Crystal & Symmetry & Case & Theory & Remark & Result & experiment \\
\hline
ordered Mg0.5Cd0.5S & P2_12_12_1, orthorhombic & - & r²SCAN+rVV10 & - & volume per atom 24 Å3/atom & - \\
SmNiSn & Pnma, orthorhombic & (101) slab, no spin & r2SCAN meta-GGA & - & E_vac − EF 3.0 eV & - \\
Rh7CuGe8 & Cm, monoclinic & (021) slab & r2SCAN meta-GGA & on the first side of (021), next to Rh & H2 dissociation barrier relative to the adsorbed molecule at the r2SCAN level 0.05 eV; r2SCAN final-state (FS) energy of H2 split into neighbouring adsorbates -0.22 eV; transition-state energy ETS for dissociative adsorption of H2 (r²SCAN) -0.10 eV & - \\
Sr3Sc2Si3O12 & Ia-3d, cubic & - & r2SCAN meta-GGA & - & enthalpy of formation -3.4 eV per atom & - \\
ScAl2Se4 & P-3m1 & - & r²SCAN+rVV10 & - & compression modulus 36 GPa & - \\
LiBa2Sn & Pnma, orthorhombic & - & r2SCAN meta-GGA & - & enthalpy of formation -0.5 eV per atom & - \\
Ba7Pb(O2)8 & I4/mmm & - & HSE06 hybrid DFT & - & ρ 6.02 g/cm3 & - \\
HfIrAs & P-62m & (10-11) surface & r2SCAN meta-GGA & - & E_surf 1.1 J/m2 & - \\
ScMg7 & P-43m, cubic & - & r2SCAN meta-GGA & - & ρ 1.96 g/cm3; decomposition energy (negative if stable) 16 meV atom⁻¹; crystal binding energy relative to isolated atoms 2.00 eV per atom; Fermi-level density of states 0.64 per eV per atom & - \\
NaCrF6 & P4_2/mcm, tetragonal & (112) slab & r²SCAN+U+rVV10 & - & E_surf 0.3 J/m2 & - \\
Nb5S8 & C2/m, monoclinic & - & r²SCAN+rVV10 & - & enthalpy of formation -1.2 eV per atom & - \\
scheelite-type AgTcO4 & I41/a & - & r2SCAN meta-GGA & - & ρ 5.52 g/cm3; decomposition energy (negative if stable) -154 meV atom⁻¹; crystal binding energy relative to isolated atoms 4.64 eV per atom & - \\
epsilon-iron monosilicide & P2_13, cubic & - & r2SCAN meta-GGA & the magnetic order is undecided & maximum atomic magnetic moment μ_max 1.51 μ_B; μ_0M_s 0.00 T; absolute value of the spin polarization at EF 0.00 %; energy of the lowest non-ferromagnetic order relative to the ferromagnetic state -3 meV per magnetic atom & FeSi (phase not stated): saturation moment per atom = 0.1 μB (5 K, disordered alloy, per Fe atom, magnetisation measurements) \\
Sr3Ru4Sn13 & Pm-3n, cubic & - & r2SCAN meta-GGA & - & calculated energy gap 0.0 eV & - \\
TlCuZn6Be6S14 & R3, rhombohedral & - & r2SCAN meta-GGA & - & ρ 3.91 g/cm3; decomposition energy (negative if stable) 71 meV atom⁻¹; crystal binding energy relative to isolated atoms 3.74 eV per atom & - \\
Ni16CuSn3GePTeSe & I4mm, tetragonal & - & r2SCAN meta-GGA & - & ρ 8.91 g/cm3; decomposition energy (negative if stable) 24 meV atom⁻¹; crystal binding energy relative to isolated atoms 4.39 eV per atom; Fermi-level density of states 0.41 per eV per atom & - \\
Pt2Te3 & R-3c, rhombohedral & - & r2SCAN meta-GGA & - & compression modulus 100 GPa & - \\
Zr16Co2As17 & R-3m, rhombohedral & - & r2SCAN meta-GGA & - & compression modulus 130 GPa & - \\
LiZnSnSbO6 & Pnn2, orthorhombic & - & r²SCAN+rVV10 & - & ρ 6.11 g/cm3; decomposition energy (negative if stable) 23 meV atom⁻¹; crystal binding energy relative to isolated atoms 4.52 eV per atom & - \\
Pt4Cu5 & I4/mmm, tetragonal & - & r2SCAN meta-GGA & - & compression modulus 206 GPa & - \\
Ta2NiAl3 & R-3m, rhombohedral & - & r²SCAN, from the Fermi surface & - & average plasma frequency 3.53 eV & - \\
Sm2MnInO6 & P21/c & - & r²SCAN+U & - & ρ 7.40 g/cm3; decomposition energy (negative if stable) 34 meV atom⁻¹ & - \\
Na2SrV4O12 & P4/nbm, tetragonal & - & r2SCAN meta-GGA & - & compression modulus 45 GPa & - \\
Ca6ZrO8 & Fm-3m & - & r²SCAN0 & - & calculated lowest direct bandgap 6.91 eV; ρ 3.55 g/cm3; decomposition energy (negative if stable) 16 meV atom⁻¹ & - \\